Computed values

Sr2CuO2Br2 [I4/mmm], +2.25% uniaxial strain along [001], other dimensions held | PBE+D3(BJ) | density of states within about 0.2 eV of the Fermi level 0.127 states/eV per atom | energy relative to the unstrained cell 0.335 meV/atom
ordered ZnS₀.₅Se₀.₅ [Pmn2₁], +0.8% (010) biaxial strain | r2SCAN | volume 21.3 Å³ per atom
rutile VO₂ [P4₂/mnm] | r2SCAN | density of states within about 0.2 eV of the Fermi level 0.429 states/eV per atom | spin polarisation near the Fermi level 100 % | largest spin moment on one atom 1.104 μB
4H-GeC [P6₃mc], P63mc starting geometry (form 1) | SevenNet-0 (machine-learned potential) | volume 12.2 Å³ per atom
Ti₂CN [Pmm2] | PBEsol | density of states within about 0.4 eV of the Fermi level 0.307 states/eV per atom | energy relative to the Pmmm order -10.80 meV/atom
MnGeO₂ [C2/m] | LDA | net moment 1.18 μB per atom
ScTaSb₂Cl₂ [P2/m], under 8 GPa | PBE+D3(BJ) | longest distance from Cl to its first shell of neighbours 2.500 Å | change in volume -12.55 %
Y3LuSi6N8O6 [Cm] | PBEsol | hole mass (harmonic mean over directions) 1.481 m_e
PtCoSi₄ [P4/mmm] | SevenNet-l3i5 (machine-learned potential) | elastic constant C44 40.43 GPa
SrAl₂B₂O₇ [R32] | SCAN (remark: doubtful: it includes the strain energy of another functional's geometry) | energy of formation -3.15 eV per atom
GaVC₂ [P3m1], -1% (0001) biaxial strain | PET-OMAD-S (machine-learned potential) | volume 11.8 Å³ per atom
Mg2CuZnO4 [P4mm] | AM05 | net moment 0.00 μB per atom
HfPtS₂Se₂ [P3m1], ε_[1-100] = +1%, uniaxial | r2SCAN+D3(BJ) | theoretical band gap 0.75 eV
BaHI [P4/nmm], +3.38% shear deformation between [100] and [001] | GW (G0W0@LDA) | theoretical band gap 3.78 eV
TiWC [P3m1] | r2SCAN | density of states within about 0.2 eV of the Fermi level 0.243 states/eV per atom | mean Fermi velocity 2.373 10⁵ m/s
SnSeTe [P3m1] | rev-vdW-DF2 (remark: doubtful: it relaxed to a cell whose proportions differ from the given one's by over 8%) | theoretical band gap 0.00 eV